DFT results

Calculations on an ordered monolayer of the phosphonic acid C2H7O3P (R-PO(OH)2 → RPO3H* + ½ H2, R = ethyl) on bare Ir(111) with rev-vdW-DF2 (remark: not checked against measurements; a thicker slab probably binds a little more strongly; a small difference, which magnifies errors) yield a differential reaction energy per molecule from 3.93 to 4.49 molecules/nm² (negative = favorable) of -0.9 eV and a differential reaction energy per molecule from 4.49 to 5.24 molecules/nm² (negative = favorable) of -1.1 eV.

Calculations on an ordered monolayer of the phosphonic acid C6H2F5O3P (R-PO(OH)2 → RPO3H* + H*, R = pentafluorophenyl, H* on a surface anion) on (001) face of bare monoclinic HfO₂ with optB88-vdW on rev-vdW-DF2 geometries (remark: not checked against measurements; the surface may rebuild to a lower form; a small difference, which magnifies errors; at one density or more, protons moved, so the layer isn't quite the equation's product; at one density or more, includes a rearrangement of the surface) yield a differential reaction energy per molecule from 2.53 to 3.79 molecules/nm² (negative = favorable) of -2.9 eV.

Calculations on an ordered monolayer of the alcohol C10H5F17O (R-OH → RO* + ½ H2, R = 1H,1H,2H,2H-perfluorodecyl) on bare Al(111) with r²SCAN+rVV10 on rev-vdW-DF2 geometries (remark: not checked against measurements; a thicker slab binds a little more weakly; a small difference, which magnifies errors) yield a differential reaction energy per molecule from 2.42 to 2.90 molecules/nm² (negative = favorable) of -0.9 eV and a differential reaction energy per molecule from 2.90 to 3.63 molecules/nm² (negative = favorable) of -2.2 eV.

Calculations on an ordered monolayer of the phosphonic acid C7H9O3P (R-PO(OH)2 → RPO3H* + ½ H2, R = benzyl) on pristine (110) face of RuAl with BEEF-vdW on rev-vdW-DF2 geometries (remark: not checked against measurements; r2SCAN+rVV10's magnetism here may be an artefact; a small difference, which magnifies errors) yield a differential reaction energy per molecule from 3.19 to 3.99 molecules/nm² (negative = favorable) of -1.9 eV.

Calculations on an ordered monolayer of the alcohol C18H38O (R-OH → RO* + H*, R = octadecyl, H* on a surface anion) on pristine (110) surface of rutile SnO₂ with optB88-vdW on rev-vdW-DF2 geometries (remark: not checked against measurements; sensitive to the slab's thickness; a small difference, which magnifies errors) yield a differential reaction energy per molecule from 2.33 to 3.11 molecules/nm² (negative = favorable) of -3.5 eV.

Calculations on an ordered monolayer of the phosphonic acid C18H39O3P (R-PO(OH)2 → RPO3H* + ½ H2, R = octadecyl) on clean Pd(111) with rev-vdW-DF2 (remark: not checked against measurements; r2SCAN+rVV10's magnetism here may be an artefact; a small difference, which magnifies errors; at one density or more, without spin, though the layer may be magnetic) yield a differential reaction energy per molecule from 3.81 to 4.36 molecules/nm² (negative = favorable) of -1.8 eV and a differential reaction energy per molecule from 4.36 to 5.09 molecules/nm² (negative = favorable) of -1.0 eV.

With optB88-vdW on rev-vdW-DF2 geometries, we obtain for an ordered monolayer of the carboxylic acid C11H5F17O2 (R-COOH → RCOO* + H*, R = 1H,1H,2H,2H-perfluorodecyl, H* on a surface anion) on clean wz-ZnO(10-10) surface (remark: not checked against measurements; a small difference, which magnifies errors) a differential reaction energy per molecule from 1.99 to 2.39 molecules/nm² (negative = favorable) of -3.8 eV and a differential reaction energy per molecule from 2.39 to 2.98 molecules/nm² (negative = favorable) of -3.6 eV.

Calculations on an ordered monolayer of the alcohol C4H10O (R-OH → RO* + ½ H2, R = butyl) on bare Au(111) with optB88-vdW on rev-vdW-DF2 geometries (remark: not checked against measurements; without the herringbone reconstruction; a small difference, which magnifies errors) yield a differential reaction energy per molecule from 3.92 to 4.58 molecules/nm² (negative = favorable) of 0.1 eV and a differential reaction energy per molecule from 4.58 to 5.49 molecules/nm² (negative = favorable) of 0.7 eV.

With BEEF-vdW on rev-vdW-DF2 geometries, we obtain for an ordered monolayer of the phosphonic acid C6H7O3P (R-PO(OH)2 → RPO3* + H2, R = phenyl) on clean Pt(111) (remark: not checked against measurements; a small difference, which magnifies errors) a differential reaction energy per molecule from 3.75 to 4.28 molecules/nm² (negative = favorable) of 0.7 eV and a differential reaction energy per molecule from 4.28 to 5.00 molecules/nm² (negative = favorable) of 1.2 eV.

With r²SCAN+rVV10 on rev-vdW-DF2 geometries, we obtain for an ordered monolayer of the thiol C8H18S (R-SH → RS* + ½ H2, R = octyl) on clean Nb(110) (remark: not checked against measurements; a small difference, which magnifies errors) a differential reaction energy per molecule from 3.72 to 4.34 molecules/nm² (negative = favorable) of -3.7 eV and a differential reaction energy per molecule from 4.34 to 5.21 molecules/nm² (negative = favorable) of -2.3 eV.

With optB88-vdW on rev-vdW-DF2 geometries, we obtain for an ordered monolayer of the phosphonic acid C11H25O4P (R-PO(OH)2 → RPO3H* + ½ H2, R = 11-hydroxyundecyl) on bare NiAl(110) (remark: not checked against measurements; a small difference, which magnifies errors) a differential reaction energy per molecule from 3.46 to 4.33 molecules/nm² (negative = favorable) of -4.6 eV.

Calculations on an ordered monolayer of the carboxylic acid C12H22O2 (R-COOH → RCOO* + ½ H2, R = undec-10-enyl) on clean W(110) with optB88-vdW on rev-vdW-DF2 geometries (remark: not checked against measurements; a small difference, which magnifies errors; at one density or more, a carboxylate has bent over, and binds through its carbon too) yield a differential reaction energy per molecule from 3.54 to 4.04 molecules/nm² (negative = favorable) of -2.7 eV and a differential reaction energy per molecule from 4.04 to 4.72 molecules/nm² (negative = favorable) of -3.5 eV.